Simulation summary

r2SCAN+U gives monoclinic V$_{3}$CrO$_{9}$ (space group C2/c) a Neel temperature of 6.5 K, a mean field temperature of 9.0 K, a Curie Weiss temperature of -11 K, a magnon bandwidth of 1.9 meV, a fastest magnon speed of 1.0 km/s and a slowest magnon speed of 0.60 km/s.

r2SCAN+rVV10 gives AuPCl4 (space group P21/c) a nearest neighbours (P–Cl) of 2.01 Å, a nearest neighbours (Au–P) of 2.20 Å and a nearest neighbours (Au–Cl) of 2.30 Å.